{"formula": "BaCu2S2", "sg": "Pnma, #62", "case": "neutral missing sulfur atom (site 1 of 2), 40-atom cell", "xc": "r2SCAN0", "computed largest energy gap near the Fermi level [eV]": 3.033, "computed HOMO-LUMO energy gap ΔEHL [eV]": 3.033, "experiment": "undoped BaCu2S2 (α, Pnma): band gap 2.3 eV"}
{"formula": "Ba2UNiO6", "sg": "Fm-3m, #225", "case": "nitrogen substituting for oxygen, 1 in 18", "xc": "PBEsol+U", "net magnetic moment of the simulation cell (spin only) [Bohr magnetons]": 5.004, "highest spin moment of any atom [Bohr magnetons]": 1.425}